hybrid DFT (HSE06) gives β-Ga2Se3 (Cc) (+1% uniaxial strain along [010], other dimensions held) a computed band-gap energy of 2.1 eV. In experiments on unstrained Ga2Se3 (β, Cc), the band gap is 2.04 eV (77 K, indirect, electroabsorption).

DFT-PBEsol gives Y2Zn2Cu (C2/m) (on the lattice of La2Zn2Cu) a computed band-gap energy of 0.0 eV.

HSE12s predicts that PuIr3B2 (P6/mmm) (+2.4% biaxial strain in the (0001) plane, other dimensions held) has a computed band-gap energy of 0.0 eV.

PBEsol+D3 gives In3Ga2AlP6 (Pm) (+2.25% shear strain between [010] and [100]) a directional harmonic mean hole mass ⟨1/m_h*⟩⁻¹ of 0.212 m_e.

DFT (LDA) gives Hg5CrNi2O8 (P4/mmm) (remark: doubtful: it includes the strain energy of another functional's geometry) a heat of formation of -0.4 eV per atom.

PET-OMat-S (machine-learned potential) predicts that Mg2ScHg (I4/mmm) has a heat of formation of -0.2 eV per atom.

DFT-PBEsol gives pyrite-type SiN2 an effective mass of electrons of 0.64 m_e.

optPBE-vdW gives AgBiS2 (R3m) a heat of formation of -0.2 eV per atom. In experiments on AgBiS2 (phase not stated), the formation enthalpy is -118.6 kJ/mol (298 K, EMF).